uncoated MgO(100) substrate, ordered monolayer of the carboxylic acid C7H6O2 (R-COOH → RCOO* + H*, R = phenyl, H* on a surface anion), surface density 3.79 molecules per nm², 2 in each cell by optB88-vdW on rev-vdW-DF2 geometries (remark: this kind of calculation missed its lab check; such changes were mostly too negative) => ΔΦ (vacuum level shift, no band bending) 0.31 eV
uncoated GaN(10-10) substrate, ordered monolayer of the thiol C11H25NS (R-SH → RS* + H*, R = 11-aminoundecyl, H* on a surface anion), surface density 4.06 molecules per nm², 2 in each cell by r2SCAN+rVV10 on rev-vdW-DF2 geometries (remark: this kind of calculation missed its lab check; such changes were mostly too negative) => ΔΦ (vacuum level shift, no band bending) -0.98 eV
uncoated RuAl(110) substrate, ordered monolayer of the phosphonic acid C11H25O3P (R-PO(OH)2 → RPO3H* + ½ H2, R = undecyl), surface density 3.99 molecules per nm², 1 in each cell by r2SCAN+rVV10 on rev-vdW-DF2 geometries (remark: this kind of calculation missed its lab check; r2SCAN+rVV10's magnetism here may be an artefact; such changes were mostly too negative) => ΔWF upon coating -1.08 eV
uncoated NiAl(110) substrate, ordered monolayer of the thiol C6HF5S (R-SH → RS* + ½ H2, R = pentafluorophenyl), surface density 3.46 molecules per nm², 2 in each cell by rev-vdW-DF2 (remark: this kind of calculation missed its lab check; such changes were mostly too negative) => ΔWF upon coating 0.26 eV